DFT results

[r²SCAN] InGa₃N₄ in P3m1, cadmium replacing gallium (CdGa) (site 1 of 3), on 1 of 12 sublattice sites (remark: doubtful: it includes the strain energy of another functional's geometry): substitution energy E_sub = 3.7 eV
[PBE] Ta3Nb2VC3 in P3m1, Ti substituting for Nb (site 1 of 2), 1 in 8 (remark: doubtful: it includes the strain energy of another functional's geometry): substitution energy E_sub = -0.3 eV
[LDA] SnSi₂CGe₂ in P3m1, gallium replacing tin (GaSn), on 1 of 4 sublattice sites (remark: doubtful): substitution energy E_sub = -0.1 eV
[LDA] Sn3SiO8 in Cmmm, N substituting for O (next to 1 Si and 2 Sn), 1 in 16 (remark: doubtful: it includes the strain energy of another functional's geometry): substitution energy E_sub = 4.2 eV
[PBE] In₅AlSb₆ in P1, cadmium replacing indium (CdIn) (site 1 of 5), on 1 of 10 sublattice sites: substitution energy E_sub = 0.4 eV
[r²SCAN] GaAlP2 in P-4m2, Zn substituting for Ga, 1 in 8 (remark: doubtful): substitution energy E_sub = 1.2 eV
[PBEsol] Sc₂GaN₃ in I4/mmm, zinc replacing gallium (ZnGa), on 1 of 5 sublattice sites: substitution energy E_sub = 1.3 eV
[SevenNet-l3i5 (machine-learned potential)] WCuAl₄ in Cmme, iron replacing copper (FeCu), on 1 of 6 sublattice sites: substitution energy E_sub = -0.4 eV
[PBE] NaLiNb2O6 in R3, Mg substituting for Li, 1 in 4 (remark: doubtful): substitution energy E_sub = 0.0 eV
[r²SCAN+D3(BJ)] Ge₃Si₃N₈ in P6̄, indium replacing germanium (InGe), on 1 of 6 sublattice sites (remark: doubtful: it includes the strain energy of another functional's geometry): substitution energy E_sub = 3.1 eV
[PBEsol] Ga4PbSi in R3m, Mg substituting for Pb, 1 in 4: substitution energy E_sub = -0.3 eV
[PET-OMat-S (machine-learned potential)] Cd₂TeSe in P4̄m2, vanadium replacing cadmium, on 1 of 16 sublattice sites: substitution energy E_sub = 1.1 eV
[SevenNet-0 (machine-learned potential)] InGaAl₃N₅ in R3m, lead replacing indium (PbIn), on 1 of 4 sublattice sites: substitution energy E_sub = 1.8 eV
[PBE+D3(BJ)] Cd3ZnS4 in P-43m, Cu substituting for Cd, 1 in 12 (remark: doubtful: it includes the strain energy of another functional's geometry): substitution energy E_sub = 1.7 eV
[MACE-MPA-0 (machine-learned potential)] ZrO2 in P42/nmc, P substituting for O, 1 in 16: substitution energy E_sub = 7.6 eV
[PBEsol] Na₂TaO₃ in C2/m, lead replacing sodium (PbNa) (site 2 of 3), on 1 of 12 sublattice sites: substitution energy E_sub = 4.4 eV